SnSiS4 in I-4 was studied in r²SCAN, where its calculated bandgap equals 2.7 eV.
Within r²SCAN+D4, Lu8Hf3Se18 in C2/m is found to have a Se vacancy formation energy E_vac at the surface of 4.33 eV.
Within r²SCAN+rVV10, the tetragonal LaC2 (110) surface in I4/mmm is found to have a vacuum work function of 2.3 eV.
Within r²SCAN+rVV10, GaAsSe3 in P3m1 is found to have a net magnetization of 0.0 μB/atom.
Within r²SCAN+rVV10, BeGaAsTe in Pmm2 is found to have a net magnetization of 0.0 μB/atom.
the Cs3SbSe3 (201) surface in P213 was studied in r²SCAN+rVV10, where its γ_surf equals 0.3 J/m2.
Nb3Al3C in Fd-3m was studied in r²SCAN, where its volume equals 15 Å³ per atom.
Within r²SCAN, Sr3SbO in Pm-3m is found to have an enthalpy of formation of -1.7 eV atom⁻¹.